Computed values

Compound & Symmetry & Case & Theory & Remark & Result \\
\hline
calcium nitride & C2/m, monoclinic & - & r2SCAN & - & minimum atomic pair distance r_min 2.318 Å \\
Rh₂AuIn & P4/mmm, tetragonal & - & r2SCAN & - & lattice parameter a 4.411 Å; lattice constant c 3.302 Å \\
ZnP2O4H4 & Pmma & Cl substituting for O (2-fold site), 1 in 16 & SevenNet-0+D3(BJ) (machine-learned potential) & - & substitution energy 1.8 eV \\
CoPSe & P21/c & - & r²SCAN+rVV10 & - & volume 15 Å³/atom \\
TiNb₂CN₂ & I4/mmm, tetragonal & (110) surface plane, thickness t = 4.3 Å & rev-vdW-DF2 & doubtful & electron work function 3.4 eV \\
VTa₄NbC₆ & P3m1, trigonal & neutral niobium vacancy, vs. pure elements, 48 atoms/cell & LDA & doubtful: it includes the strain energy of another functional's geometry & ΔE_f 5.0 eV \\
Pt₇ZnSi₂ & I4/mmm, tetragonal & (100) surface plane, thickness t = 5.9 Å & PBEsol & - & electron work function 5.2 eV \\
K₂LiSb & Cmcm, orthorhombic & lithium-site cobalt, sublattice concentration 1/8 & HSE06 & - & calculated maximum bandgap in the neighbourhood of the Fermi energy 1.437 eV; calculated energy separation between the highest filled and lowest empty states 1.437 eV; net spin magnetization integrated over the cell 2 Bohr magnetons; max. atomic spin moment m_s 2.025 Bohr magnetons \\
Sc₄TiIr₅ & P4/mmm, tetragonal & (101) surface plane, thickness t = 12.2 Å & r2SCAN & - & electron work function 3.5 eV \\
Ta₂Ge & Pnma, orthorhombic & germanium-site silicon, sublattice concentration 1/8 & HSE06 & - & DOS within ~0.4 eV of E_F 0.287 states/eV per atom \\
NiAu₄Cu₂ & I4/mmm, tetragonal & gold-site cadmium, 25% Cd-doped & PBEsol & - & DOS within ~0.4 eV of E_F 0.433 states/eV per atom \\
wurtzite-stannite MgCu₂SiSe₄ & - & copper-site lead, sublattice concentration 1/8 & HSE06 & - & calculated maximum bandgap in the neighbourhood of the Fermi energy 1.628 eV; calculated energy separation between the highest filled and lowest empty states 0.000 eV \\
In5GaPSb5 & Cm & Cd substituting for In (site 1 of 5), 1 in 15 & PET-OMat-S+D3(BJ) (machine-learned potential) & - & substitution energy 0.4 eV \\
Au₂Cu₃Zn₃ & Pmmm, orthorhombic & - & r2SCAN & - & lattice parameter a 3.867 Å; lattice constant b 3.869 Å; lattice constant c 7.393 Å \\
rhombohedral perovskite BiAlO₃ & - & aluminum-site gallium, sublattice concentration 1/8 & GW (G0W0 from HSE06) & - & calculated maximum bandgap in the neighbourhood of the Fermi energy 4.349 eV; calculated energy separation between the highest filled and lowest empty states 4.349 eV \\
AgCuAl₂Se₄ & I4̄2m, tetragonal & - & LDA & - & harmonic mean of the directional hole effective masses 0.237 m_e \\